compound; space group; functional; highest spin magnetic moment among all atomic sites [μ_B]
MnCaF6; R-3, no. 148; HISS; 2.653